DFT results

compound	symmetry	system	method	remark	result
bare (111)-oriented iridium surface	-	C atom (bonded to H, O and 2 C; one of 4 alike) of intact adsorbed Ti(OiPr)4, coverage = 0.63/nm2	r2SCAN on r2SCAN+rVV10 geometries	-	C Bader charge (ground state) 0.46 e; Q_Bader of C (final state, incl. core-hole charge) -0.57 e; increase in the adsorbate's Bader electron population with the core hole (an overestimate of the charge transfer) 0.53; full span of initial-state C 1s XPS shifts within the set of like atoms (highest − lowest) 0.32 eV
bare wurtzite ZnO(10-10)	-	C atom (bonded to 3 H and O) of intact adsorbed MeOH, coverage 0.75 per nm²	r2SCAN on r2SCAN+rVV10 geometries	-	C Bader charge (ground state) 0.41 e; Q_Bader of C (final state, incl. core-hole charge) -0.61 e; increase in the adsorbate's Bader electron population with the core hole (an overestimate of the charge transfer) 0.15
excess carbon atom in a-W2C	-	single periodic cell, energetically preferred site, surrounded by W at 2.03, 2.07, 2.09, 2.12, 2.18 Å	r2SCAN	a learned potential made the glass	q_Bader(C) -1.43 e; approx. partial volume V_C 5.7 Å³; largest displacement of any host atom (here C) 0.22 angstrom
bare Pt(111)	-	C atom (in C12H9Co2O6; bonded to 2 C, and to 2 Pt of the surface) of reacted dicobalt hexacarbonyl tert-butylacetylene (split into C12H9Co2O6 (on Pt) and H (on Pt)), coverage 0.94 per nm²	r2SCAN on r2SCAN+rVV10 geometries	other products may be lower	C Bader charge (ground state) -0.12 e; Q_Bader of C (final state, incl. core-hole charge) -1.01 e; increase in the adsorbate's Bader electron population with the core hole (an overestimate of the charge transfer) 1.15
amorphous SiO2 with a surface fluorine density of 4.1 nm⁻²	-	C atom (bonded to 3 H and C; one of 2 alike) of intact adsorbed Hf(MeCp)2Me(OMe), coverage = 0.69/nm2	r2SCAN on r2SCAN+rVV10 geometries	one small patch, and a learned potential made the glass; the surface is metastable, as it has a lower form; partly dissociated, with a bond stretched by over 18%	C Bader charge (ground state) 0.04 e; Q_Bader of C (final state, incl. core-hole charge) -1.11 e; increase in the adsorbate's Bader electron population with the core hole (an overestimate of the charge transfer) 0.05; full span of initial-state C 1s XPS shifts within the set of like atoms (highest − lowest) 0.20 eV
unpassivated silicon (100) in the p(2×2) tilted-dimer structure	-	C atom (in C5H5; bonded to H and 2 C; C-C 1.42 Å) of the adsorbed product of the step MgCp2 → Mg(C5H5)* + C5H5*, coverage = 0.85/nm2	r2SCAN on r2SCAN+rVV10 geometries	the product may have lower forms; less sure, as electrons probably drifted into a level that the hole pulls down	Q_Bader of C (final state, incl. core-hole charge) -1.18 e; increase in the adsorbate's Bader electron population with the core hole (an overestimate of the charge transfer) 0.57
hydroxylated hexagonal La2O3(0001), with 10.0 OH per nm²	-	C atom (in C6H18N3Ti; bonded to 3 H and N; one of 6 alike) of the adsorbed product of the step O-H* + Ti(NMe2)4 → O-Ti(NMe2)3* + HNMe2, coverage 0.83 per nm²	r2SCAN on r2SCAN+rVV10 geometries	one of several forms of this termination; the surface is metastable, as it has a lower form; the product may have lower forms; a little less sure, as it converged slowly	Q_Bader of C (final state, incl. core-hole charge) -0.75 e; increase in the adsorbate's Bader electron population with the core hole (an overestimate of the charge transfer) 0.14
monoclinic ZrO2(-111) hydroxylated to 4.5 bridged OH groups/nm²	-	C atom (bonded to H and 2 C; one of 4 alike) of intact adsorbed HfCp2Cl2, coverage = 0.75/nm2	r2SCAN on r2SCAN+rVV10 geometries	partly dissociated, with a bond stretched by over 18%; at best metastable, as a reacted form is lower; a bond of the surface opens	C Bader charge (ground state) -0.02 e; Q_Bader of C (final state, incl. core-hole charge) -1.25 e; increase in the adsorbate's Bader electron population with the core hole (an overestimate of the charge transfer) 0.13; full span of initial-state C 1s XPS shifts within the set of like atoms (highest − lowest) 0.06 eV
bare diamond(100), with symmetric dimers (2×1)	-	C atom (bonded to 3 H and C; C-C 1.49 Å) of intact adsorbed acetylacetone (enol), coverage 0.99 per nm²	r2SCAN on r2SCAN+rVV10 geometries	at best metastable, as a reacted form is lower	C Bader charge (ground state) -0.04 e; Q_Bader of C (final state, incl. core-hole charge) -1.14 e; increase in the adsorbate's Bader electron population with the core hole (an overestimate of the charge transfer) 0.33
Ti3AlC(001)/m-HfO2(001)/Ti3AlC(001) stack	-	C atom (bonded to 5 Ti at 2.00 to 2.11 Å; 2.0 Å from the defect's centre; 2.2 Å into the electrode from the electrode's other outer plane) at a Ti vacancy (4.1 Å into the electrode from the electrode's outer plane) in a stack	r2SCAN	one small model of the interface; the stack's own moments are left out	C Bader charge (ground state) -2.05 e
fluorinated monoclinic HfO2(001), with 7.6 bridging F per nm²	-	C atom (bonded to 3 H and C) of intact adsorbed EtSH, coverage 0.95 per nm²	r2SCAN on r2SCAN+rVV10 geometries	one of several forms of this termination; the surface is metastable, as it has a lower form	C Bader charge (ground state) 0.08 e; Q_Bader of C (final state, incl. core-hole charge) -1.09 e; increase in the adsorbate's Bader electron population with the core hole (an overestimate of the charge transfer) 0.10
hydroxylated β-Ga2O3(010) at a terminal OH coverage of 5.8 nm⁻² and a bridging OH coverage of 5.8 nm⁻²	-	C atom (in C4H10Ga; bonded to 2 H, C and Ga; C-C 1.53 Å, C-Ga 1.99 Å) of the adsorbed product of the step O-H* + GaEt3 → O-GaEt2* + C2H6, coverage = 0.73/nm2	r2SCAN on r2SCAN+rVV10 geometries	the product may have lower forms	C Bader charge (ground state) -0.36 e; Q_Bader of C (final state, incl. core-hole charge) -1.14 e; increase in the adsorbate's Bader electron population with the core hole (an overestimate of the charge transfer) 0.15
β-Si3N4(0001) surface with 6.0 NH2 and 6.0 NH groups per nm²	-	C atom (in a molecule with no bond to the surface; bonded to 3 H and O) of intact adsorbed Hf(MeCp)2Me(OMe), coverage = 0.67/nm2	r2SCAN on r2SCAN+rVV10 geometries	-	C Bader charge (ground state) 0.58 e; Q_Bader of C (final state, incl. core-hole charge) -0.52 e; increase in the adsorbate's Bader electron population with the core hole (an overestimate of the charge transfer) 0.06
4H-SiC	-	F_i-Ga_Si pair, 4H polytype, charge 0, on the Si site with 4 C at 1.89 to 1.90 Å, atom: C with 1 F at 1.47 Å and 3 Si at 1.87 to 1.88 Å, 1.5 Å from the defect	r2SCAN	-	net Bader charge on C in the ground state -1.54 e; shift in the QTAIM atomic charge of C from its value in the defect-free crystal 1.23 e
bare (110)-oriented tungsten surface	-	C atom (bonded to 3 H and C; 4.2 Å above the adsorbate-free surface's top heavy atom) of intact adsorbed ZnEt2, coverage = 0.88/nm2	r2SCAN on r2SCAN+rVV10 geometries	at best metastable, as a reacted form is lower	C Bader charge (ground state) 0.05 e
α-Al2O3 (0001) (hydroxylated, bridging OH: 15.3 nm⁻²)	-	C atom (in a molecule with no bond to the surface; bonded to 3 H and C; one of 2 alike) of intact adsorbed tricarbonyl(2,3-dimethylbutadiene)ruthenium, coverage = 0.73/nm2	r2SCAN on r2SCAN+rVV10 geometries	-	C Bader charge (ground state) 0.01 e; Q_Bader of C (final state, incl. core-hole charge) -1.12 e; increase in the adsorbate's Bader electron population with the core hole (an overestimate of the charge transfer) 0.05
bare (111)-oriented copper surface	-	C atom (bonded to H, 2 C and Zr; one of 5 alike) of intact adsorbed ZrCp(NMe2)3, coverage = 0.67/nm2	r2SCAN on r2SCAN+rVV10 geometries	-	C Bader charge (ground state) -0.08 e; full span of initial-state C 1s XPS shifts within the set of like atoms (highest − lowest) 0.07 eV
pristine (001) facet of C54-type TiSi2	-	C atom (bonded to 3 H and N; one of 8 alike) of intact adsorbed Ta(NMe2)5, coverage = 0.64/nm2	r2SCAN on r2SCAN+rVV10 geometries	the thin slab distorts; the surface is metastable, as it has a lower form; at best metastable, as a reacted form is lower	C Bader charge (ground state) 0.38 e; full span of initial-state C 1s XPS shifts within the set of like atoms (highest − lowest) 0.41 eV
SnO2(110) (rutile), hydroxylated, with 4.7 terminal OH/nm² and 4.7 bridging OH/nm²	-	C atom (in CH4GaO; bonded to 3 H and Ga) of the adsorbed product of the step O-GaMe2* + H2O → O-GaMe(OH)* + CH4 (earlier: GaMe3 binds at O-H and loses Me as CH4), coverage = 0.78/nm2	r2SCAN on r2SCAN+rVV10 geometries	the product may have lower forms	C Bader charge (ground state) -0.40 e; Q_Bader of C (final state, incl. core-hole charge) -1.23 e; increase in the adsorbate's Bader electron population with the core hole (an overestimate of the charge transfer) 0.18
bare, distorted (100) surface of cubic TaN	-	C atom (bonded to 2 H and 2 C; 3.0 Å above the adsorbate-free surface's top heavy atom) of intact adsorbed BuSH, coverage = 0.65/nm2	r2SCAN on r2SCAN+rVV10 geometries	the thin slab distorts; the surface is metastable, as it has a lower form; the hole is probably overscreened in this small cell	Q_Bader of C (final state, incl. core-hole charge) -1.08 e; increase in the adsorbate's Bader electron population with the core hole (an overestimate of the charge transfer) 0.44
an extra C atom in amorphous TaC	-	in one cell, at the most stable site, with nearby atoms Ta 2.04, Ta 2.11, Ta 2.23, Ta 2.25, Ta 2.28 Å away	r2SCAN	a learned potential made the glass	q_Bader(C) -1.76 e; approx. partial volume V_C 3.9 Å³; largest displacement of any host atom (here C) 0.40 angstrom
HfZrO4	Pc, No. 7	Ga_Hf-C_O pair, polar orthorhombic phase, Hf and Zr in alternate (001) planes, charge +3, on the O site with 2 Zr at 2.04 to 2.16 Å and 1 Hf at 2.13 Å, atom: C with 3 O at 1.41 to 1.44 Å, 1 Ga at 1.94 Å, 1 Hf at 2.82 Å and 1 Zr at 2.84 Å, part of the defect	r2SCAN	-	net Bader charge on C in the ground state 1.22 e
bare (110)-oriented molybdenum surface	-	C atom (bonded to H and C, and to 3 Mo of the surface; one of 2 alike) of intact adsorbed C2H2, coverage = 0.89/nm2	r2SCAN on r2SCAN+rVV10 geometries	-	C Bader charge (ground state) -0.65 e; Q_Bader of C (final state, incl. core-hole charge) -1.37 e; increase in the adsorbate's Bader electron population with the core hole (an overestimate of the charge transfer) 0.91
bare (111)-oriented rhodium surface	-	C atom (bonded to 3 H and C) of intact adsorbed Pt(MeCp)Me3, coverage = 1.01/nm2	r2SCAN on r2SCAN+rVV10 geometries	partly dissociated, with a bond stretched by over 18%	C Bader charge (ground state) -0.01 e; Q_Bader of C (final state, incl. core-hole charge) -1.14 e; increase in the adsorbate's Bader electron population with the core hole (an overestimate of the charge transfer) 0.67